DFT results

[PBE] In2GaAlAs4 [Pmm2], +1.2% shear strain between [100] and [001]: energy difference ΔE with respect to the unstrained lattice = 0.467 meV atom⁻¹, τ = 0.475 GPa
[PET-OMat-S (machine-learned potential)] Fe₅Ni₃ [No. 5], -4.5% uniaxial strain along [010], other dimensions held: energy difference ΔE with respect to the unstrained lattice = 18.85 meV atom⁻¹, axial stress under uniaxial loading (tensile positive) = -11.33 GPa
[SevenNet-0 (machine-learned potential)] B₂FeMo₂ [No. 127], +2% uniaxial strain along [100]: energy difference ΔE with respect to the unstrained lattice = 2.267 meV atom⁻¹, axial stress under uniaxial loading (tensile positive) = 3.402 GPa
[PBE] As₄In₆NP [No. 25], -1.2% biaxial strain in the (001) plane: energy difference ΔE with respect to the unstrained lattice = 1.865 meV atom⁻¹, mean biaxial stress (tension positive) = -0.942 GPa
[PET-OMAD-S (machine-learned potential)] Ba₂O₆TiZr [No. 99], +2% biaxial strain in the (001) plane: energy difference ΔE with respect to the unstrained lattice = 10.29 meV atom⁻¹, mean biaxial stress (tension positive) = 5.848 GPa
[PET-MAD-S 1.6 (machine-learned potential)] ZrScInC [P-6m2], -1% biaxial strain in the (10-10) plane: energy difference ΔE with respect to the unstrained lattice = 2.394 meV atom⁻¹, mean biaxial stress (tension positive) = -2.155 GPa
[MEAM (force field)] L12 AlPt₃, +0.8% biaxial strain in the (001) plane: energy difference ΔE with respect to the unstrained lattice = 1.503 meV atom⁻¹, mean biaxial stress (tension positive) = 2.033 GPa
[PET-OMat-S (machine-learned potential)] HfO2 [P42/nmc], -1% uniaxial strain along [001]: energy difference ΔE with respect to the unstrained lattice = 0.914 meV atom⁻¹, axial stress under uniaxial loading (tensile positive) = -2.686 GPa
[PBEsol] Al₂LaO₆Sc [No. 44], +4.5% biaxial strain in the (010) plane: energy difference ΔE with respect to the unstrained lattice = 43.97 meV atom⁻¹, mean biaxial stress (tension positive) = 14.53 GPa
[GFN1-xTB (tight binding)] Mo₂S₃Se, 2D form, +1.6% biaxial strain in its plane: energy difference ΔE with respect to the unstrained lattice = 5.115 meV atom⁻¹, avg. in-plane σ2D (tension > 0) = 1.584 N/m
[PET-MAD-S 1.6 (machine-learned potential)] SSe₂Sn₄Te [No. 25], +1% biaxial strain in the (001) plane: energy difference ΔE with respect to the unstrained lattice = 1.362 meV atom⁻¹, mean biaxial stress (tension positive) = 0.735 GPa
[GFN1-xTB (tight binding)] AlGa₂P₃ [No. 44], +2.25% shear strain between [001] and [100]: energy difference ΔE with respect to the unstrained lattice = 1.732 meV atom⁻¹, τ = 1.122 GPa
[MACE-MPA-0 (machine-learned potential)] HfZr2Ti2N5 [R3m], -0.75% biaxial strain in the (0001) plane: energy difference ΔE with respect to the unstrained lattice = 1.760 meV atom⁻¹, mean biaxial stress (tension positive) = -3.410 GPa
[PBEsol] CdHgS₂ [No. 156], +2% uniaxial strain along [0001], other dimensions held: energy difference ΔE with respect to the unstrained lattice = 2.593 meV atom⁻¹, axial stress under uniaxial loading (tensile positive) = 1.851 GPa
[PET-MAD-S 1.6 (machine-learned potential)] 15R-CSi [No. 160], +2.25% shear strain between [0001] and [11-20]: energy difference ΔE with respect to the unstrained lattice = 2.338 meV atom⁻¹, τ = 3.279 GPa
[EAM (force field)] bcc Fe, -3% biaxial strain in the (001) plane: energy difference ΔE with respect to the unstrained lattice = 13.27 meV atom⁻¹, mean biaxial stress (tension positive) = -5.809 GPa
[PBE] Ge₃N₈Si₃ [No. 174], +2% biaxial strain in the (0001) plane, other dimensions held: energy difference ΔE with respect to the unstrained lattice = 13.73 meV atom⁻¹, mean biaxial stress (tension positive) = 9.127 GPa
[PBE] Ga₃InO₆ [No. 8], +1.5% biaxial strain in the (001) plane: energy difference ΔE with respect to the unstrained lattice = 4.308 meV atom⁻¹, mean biaxial stress (tension positive) = 4.082 GPa
[PET-OMat-S (machine-learned potential)] alpha-quartz O₂Si, -1% biaxial strain in the (0001) plane: energy difference ΔE with respect to the unstrained lattice = 0.822 meV atom⁻¹, mean biaxial stress (tension positive) = -0.992 GPa
[SevenNet-0+D3(BJ) (machine-learned potential)] BiSb₃SeTe₅ [No. 8], +0.8% biaxial strain in the (010) plane: energy difference ΔE with respect to the unstrained lattice = 0.691 meV atom⁻¹, mean biaxial stress (tension positive) = 0.436 GPa
[optB86b-vdW] Cd₂OS [No. 156], +3.6% biaxial strain in the (0001) plane: energy difference ΔE with respect to the unstrained lattice = 14.41 meV atom⁻¹, mean biaxial stress (tension positive) = 3.018 GPa
[MACE-MPA-0 (machine-learned potential)] CuAu-ordered AlAs₂Ga, +3% uniaxial strain along [100]: energy difference ΔE with respect to the unstrained lattice = 5.951 meV atom⁻¹, axial stress under uniaxial loading (tensile positive) = 2.652 GPa
[PBEsol] InGaP2 [Pmn21], +3% shear strain between [001] and [100]: energy difference ΔE with respect to the unstrained lattice = 2.055 meV atom⁻¹, τ = 0.970 GPa
[PET-OMat-S (machine-learned potential)] Ba₂O₆SnTi [No. 123], +4.5% uniaxial strain along [110]: energy difference ΔE with respect to the unstrained lattice = 19.34 meV atom⁻¹, axial stress under uniaxial loading (tensile positive) = 9.704 GPa
[rigid-ion Morse (force field)] Zn3SiO5 [P4/nmm], +0.5% biaxial strain in the (001) plane: energy difference ΔE with respect to the unstrained lattice = 0.323 meV atom⁻¹, mean biaxial stress (tension positive) = 0.992 GPa
[LDA] As, sheet, +2% uniaxial strain in its plane, at right angles to a shortest lattice vector: energy difference ΔE with respect to the unstrained lattice = 0.650 meV atom⁻¹, 2D uniaxial stress σ (positive in tension) = 0.273 N/m
[PBE] Ba4Hf3ZrO10S2 [P4mm], +2% biaxial strain in the (001) plane (remark: doubtful): energy difference ΔE with respect to the unstrained lattice = 12.28 meV atom⁻¹
[PBE+D3(BJ)] Nb₂S₂SeTe [No. 160], +1.5% biaxial strain in the (0001) plane, other dimensions held (remark: doubtful): energy difference ΔE with respect to the unstrained lattice = 5.422 meV atom⁻¹
[optB88-vdW] 3R-WS2 [R3m], +1.6% uniaxial strain along [11-20]: energy difference ΔE with respect to the unstrained lattice = 3.110 meV atom⁻¹, axial stress under uniaxial loading (tensile positive) = 3.327 GPa
[PET-OMAD-S (machine-learned potential)] Pb₈PdZn [No. 21], +1.6% biaxial strain in the (010) plane: energy difference ΔE with respect to the unstrained lattice = 2.158 meV atom⁻¹, mean biaxial stress (tension positive) = 0.775 GPa
[PBEsol] AlGa₂InO₆ [No. 8], +1% biaxial strain in the (001) plane: energy difference ΔE with respect to the unstrained lattice = 1.983 meV atom⁻¹, mean biaxial stress (tension positive) = 3.058 GPa
[Stillinger-Weber (force field)] MoSe2, sheet, -0.5% uniaxial strain along a shortest lattice vector: energy difference ΔE with respect to the unstrained lattice = 0.253 meV atom⁻¹, 2D uniaxial stress σ (positive in tension) = -0.515 N/m